First-principles data

When LaAl₃Ge₂ [P6₃/mmc] is calculated with DFT-r2SCAN, the D(E_F) is 0.38 per eV per atom. We ran r²SCAN+rVV10 on NaCl-type TmBi and found that its D(E_F) is 0.11 per eV per atom. When Ti₂VRh₅ [Pbam] is calculated with DFT-r2SCAN, the D(E_F) is 0.53 per eV per atom. When HfVRu₂ [Fm3̄m] is calculated with DFT-r2SCAN, the D(E_F) is 0.45 per eV per atom. When LaPt2Ga3 [Cmcm] is calculated with DFT-r2SCAN, the D(E_F) is 0.35 per eV per atom. We ran DFT-r2SCAN on ordered Zr₀.₇₅Ti₀.₂₅Ru [Pmmm] and found that its D(E_F) is 0.25 per eV per atom. When Ca₃Ni₈Cu [R3̄m] is calculated with DFT-r2SCAN, the D(E_F) is 0.67 per eV per atom. We ran DFT-r2SCAN on ThCd₂Sn [P4/mmm] and found that its D(E_F) is 0.51 per eV per atom. When Sc6In3Ga [P21/m] is calculated with DFT-r2SCAN, the D(E_F) is 0.69 per eV per atom. When V₅Ge₃C [P6₃/mcm] is calculated with DFT-r2SCAN, the D(E_F) is 0.60 per eV per atom. We ran DFT-r2SCAN on Ag5S2F2 [C2/m] and found that its D(E_F) is 0.19 per eV per atom. When PdZrTe3 [P21/m] is calculated with r²SCAN+rVV10, the D(E_F) is 0.62 per eV per atom. When Ca₃Ga₂Si [Pnma] is calculated with DFT-r2SCAN, the D(E_F) is 0.61 per eV per atom. When Sc₃S₄ [Cmmm] is calculated with DFT-r2SCAN, the D(E_F) is 0.26 per eV per atom. When Ti₃Ni₄Ge₂Si₂ [Immm] is calculated with DFT-r2SCAN, the D(E_F) is 0.15 per eV per atom. We ran DFT-r2SCAN on Sr₃Pd₇Cu₂ [R3̄m] and found that its D(E_F) is 0.35 per eV per atom. We ran DFT-r2SCAN on Ca₃Au₈Sn₃ [C2/m] and found that its D(E_F) is 0.37 per eV per atom. When LiSrHg₂F₈ [P1̄] is calculated with DFT-r2SCAN, the D(E_F) is 0.45 per eV per atom. When MgAgZn2 [P4mm] is calculated with DFT-r2SCAN, the D(E_F) is 0.22 per eV per atom. We ran DFT-r2SCAN on YGaSn₂ [P4/mmm] and found that its D(E_F) is 0.35 per eV per atom. We ran DFT-r2SCAN on NiRh2Se4 [C2/m] and found that its D(E_F) is 0.31 per eV per atom. We ran DFT-r2SCAN on ZrMnAs [Pnma] and found that its D(E_F) is 0.60 per eV per atom. When Au₄AlSn [C2/m] is calculated with DFT-r2SCAN, the D(E_F) is 0.27 per eV per atom. When EuIrSn₂ [Cmcm] is calculated with DFT-r2SCAN, the D(E_F) is 0.54 per eV per atom.